Simulation summary

At the r2SCAN+rVV10 level, ordered Mg0.5Zn1.5Pt (space group P6/mmm, hexagonal) shows a density of states within about 0.2 eV of the Fermi energy of 0.300 states/eV per atom.

At the optB88-vdW level, Ru3LiSi2 (space group P4/mmm) (on the lattice of Ru3ZnSi2) shows a density of states within about 0.2 eV of the Fermi energy of 0.730 states/eV per atom.

According to r2SCAN meta-GGA, Ca1 N1 Pd1 (space group P42/mmc, tetragonal) has a density of states within about 0.2 eV of the Fermi energy of 0.428 states/eV per atom, a ħω_p (directional average) of 4.407 eV, an ωp (basal plane) of 5.336 eV, an orientation-averaged ρλ product of 13.99 10⁻¹⁶ Ω m² and a ρλ perpendicular to the c-axis of 9.505 10⁻¹⁶ Ω m².

According to SOGGA, As1 Bi1 P1 Sb1 Ti4 (space group P2/m, monoclinic) has a density of states within about 0.2 eV of the Fermi energy of 0.641 states/eV per atom.

At the r2SCAN+SOC level, TiMo (space group I4/mmm) (on the lattice of TiNb) shows a density of states within about 0.2 eV of the Fermi energy of 1.416 states/eV per atom.

At the TASK level, Fe1 Lu1 O1 Y2 (space group P4/mmm, tetragonal) (at 15 GPa) shows a density of states within about 0.2 eV of the Fermi energy of 0.842 states/eV per atom, a spin polarization near EF of -21.86 % and a maximum atom-resolved spin moment of 3.235 Bohr magnetons.

At the DFT (PBEsol) level, Ga1 Te1 Y2 (space group R-3m, rhombohedral) shows a density of states within about 0.2 eV of the Fermi energy of 0.410 states/eV per atom, a Fermi velocity averaged over the Fermi surface of 5.272 10⁵ m/s, an isotropic shear modulus μ (Hill approximation) of 30.33 GPa, a VRH-averaged elastic modulus E of 78.68 GPa, an elastic modulus C11 of 100.2 GPa and an elastic modulus C12 of 35.63 GPa.

At the HSE06 hybrid DFT level, Cu3Au-type NbIr3 (+0.75% biaxial strain in the (001) plane) shows a density of states within about 0.2 eV of the Fermi energy of 0.240 states/eV per atom, a Fermi velocity averaged over the Fermi surface of 8.117 10⁵ m/s, an E_strain of 3.383 meV atom⁻¹ and a mean biaxial stress (tension positive) of 4.811 GPa.

At the DFT (PBEsol) level, La3 S2 Se1 (space group P-3m1, trigonal) (on the lattice of Y3SeS2) shows a density of states within about 0.2 eV of the Fermi energy of 0.469 states/eV per atom, a ħω_p (directional average) of 5.726 eV, an ωp (basal plane) of 5.715 eV, an ωp ∥ c of 5.749 eV, an orientation-averaged ρλ product of 11.74 10⁻¹⁶ Ω m² and a ρλ perpendicular to the c-axis of 11.63 10⁻¹⁶ Ω m².

At the optB88-vdW level, Pt2 Rh1 Sn1 (space group P4/mmm, tetragonal) shows a density of states within about 0.2 eV of the Fermi energy of 0.721 states/eV per atom and a Fermi velocity averaged over the Fermi surface of 2.778 10⁵ m/s.

According to r2SCAN+SOC, Ag1 La1 Sn1 (space group P63/mmc, hexagonal) has a density of states within about 0.2 eV of the Fermi energy of 0.213 states/eV per atom.

According to N12, Zr4B2TeSe (space group P-6m2) (on the lattice of Zr4C2TeSe) has a density of states within about 0.2 eV of the Fermi energy of 0.507 states/eV per atom.

According to AM05, MoAu2 (space group C2/c) has a density of states within about 0.2 eV of the Fermi energy of 0.961 states/eV per atom.

At the HSEsol level, Zr2Se3Te (space group P3m1) (on the lattice of Pt2Se3Te) shows a density of states within about 0.2 eV of the Fermi energy of 0.140 states/eV per atom.

At the optB88-vdW level, Sc1 Ta3 Zr2 (space group P-62m, hexagonal) shows a density of states within about 0.2 eV of the Fermi energy of 1.339 states/eV per atom.

According to SCAN, HfAu (space group P4/mmm) has a density of states within about 0.2 eV of the Fermi energy of 0.882 states/eV per atom, a Fermi velocity averaged over the Fermi surface of 5.848 10⁵ m/s, a ħω_p (directional average) of 7.096 eV, an ωp (basal plane) of 7.456 eV, an ωp ∥ c of 6.317 eV and an orientation-averaged ρλ product of 6.619 10⁻¹⁶ Ω m².

At the HSE06 hybrid DFT level, full-Heusler HfRh2Al shows a density of states within about 0.2 eV of the Fermi energy of 0.591 states/eV per atom and a Fermi velocity averaged over the Fermi surface of 4.377 10⁵ m/s.

According to DFT (PBEsol), WC-type MoN (space group P-6m2) has a density of states within about 0.2 eV of the Fermi energy of 0.531 states/eV per atom and a Fermi velocity averaged over the Fermi surface of 6.425 10⁵ m/s.

At the r2SCAN+rVV10 level, Ir1 Rh1 Ta1 Zn1 (space group I-4m2, tetragonal) shows a density of states within about 0.2 eV of the Fermi energy of 0.269 states/eV per atom and a Fermi velocity averaged over the Fermi surface of 7.514 10⁵ m/s.

According to r2SCAN meta-GGA, Co1 Nb1 Ta1 (space group Imma, orthorhombic) (on the lattice of NbTaV) has a density of states within about 0.2 eV of the Fermi energy of 0.800 states/eV per atom, a spin polarization near EF of 11.20 % and a maximum atom-resolved spin moment of 1.525 Bohr magnetons.

At the WC level, Sc2TeS (space group P63/mmc) (on the lattice of Y2TeS) shows a density of states within about 0.2 eV of the Fermi energy of 0.436 states/eV per atom.

At the BEEF-vdW level, Ag4 Co1 (space group I4/m, tetragonal) shows a density of states within about 0.2 eV of the Fermi energy of 0.656 states/eV per atom, a spin polarization near EF of -58.50 % and a maximum atom-resolved spin moment of 1.819 Bohr magnetons.

At the r2SCAN meta-GGA level, full-Heusler MnRh2Sb (space group Fm-3m, cubic) shows a density of states within about 0.2 eV of the Fermi energy of 0.708 states/eV per atom, a Fermi velocity averaged over the Fermi surface of 3.802 10⁵ m/s, a spin polarization near EF of -35.49 % and a maximum atom-resolved spin moment of 4.161 Bohr magnetons.

At the DFT (PBEsol) level, Mo3 Nb2 Ti1 (space group Cmm2, orthorhombic) (+3.6% biaxial strain in the (100) plane, other dimensions held) shows a density of states within about 0.2 eV of the Fermi energy of 1.104 states/eV per atom, an E_strain of 55.52 meV atom⁻¹ and a mean biaxial stress (tension positive) of 13.79 GPa.